DFT results

Compound & Space group & System & Functional & Remark & E_form [eV atom⁻¹] & experimental value \\
\hline
ordered Sc0.75In0.25N & C2/m & C2/m ordering, 46% unlike pairs & PBE & doubtful: it includes the strain energy of another functional's geometry & -1.31 & - \\
GeSc2Te4 & R3m & - & optB88-vdW & - & -0.93 & - \\
Au7Bi3Pd3Sn2 & P3m1 & - & r2SCAN & doubtful: it includes the strain energy of another functional's geometry & -0.05 & - \\
B6N5As & R32 & - & rev-vdW-DF2 & - & -0.71 & - \\
ordered Hf0.5Zr0.5Sn0.5Ge0.5O4 & I-4 & - & TPSS & doubtful: it includes the strain energy of another functional's geometry & -2.62 & - \\
CdMn2O4 & Fddd & - & PBE & - & -1.53 & - \\
As4GaIn4N & I4mm & - & SevenNet-l3i5 (machine-learned potential) & - & 0.09 & - \\
Ge5SSe4 & Immm & - & PET-MAD-S 1.6 (machine-learned potential) & - & -0.14 & - \\
Pb3SeTe2 & P-3m1 & - & PBEsol & - & -0.42 & - \\
TiNbCo3Al3 & P-4m2 & - & PBEsol & - & -0.28 & - \\
Fe5Ge2Sn2V & Cm & - & PBE & - & -0.04 & - \\
WMo & Cmmm & - & MS2 & doubtful: it includes the strain energy of another functional's geometry & 0.00 & - \\
N3NbTa2 & P3 & - & RPBE & doubtful: it includes the strain energy of another functional's geometry & -1.19 & - \\
AlBNSb & P-6m2 & - & PBE+D3(BJ) & - & 0.33 & - \\
AuCu2In3 & P-3m1 & - & PET-OMat-S (machine-learned potential) & - & -0.07 & - \\
Co4Gd13Mg7 & R3m & - & PBE+U & - & -0.11 & - \\
ScTaPd2Sn2 & R3m & - & PET-OMat-S (machine-learned potential) & - & -0.55 & - \\
ordered In0.75Ga0.25Se0.5S0.5 & P3m1 & - & PET-MAD-S 1.6+D3(BJ) (machine-learned potential) & - & -0.69 & - \\
cubic spinel GeO4Zn2 & - & - & PBE & - & -1.46 & - \\
HfO4Si & F-43m & - & LDA & doubtful: it includes the strain energy of another functional's geometry & -3.26 & HfO4Si (hafnon (zircon structure), I41/amd): formation enthalpy -2050.6 kJ/mol (298 K, drop solution calorimetry) \\
ORbSeY & Pmm2 & - & MACE-MPA-0 (machine-learned potential) & doubtful: it relaxed to a cell whose proportions differ from the given one's by over 8% & -2.04 & - \\
AlCoCu2 & P4mm & - & SCAN & doubtful: it includes the strain energy of another functional's geometry & -0.18 & - \\
SnSiC2 & P-6m2 & - & rev-vdW-DF2 & - & 1.07 & - \\
Fe4Li3O8Ti & P-1 & - & PBE+U & - & -2.13 & - \\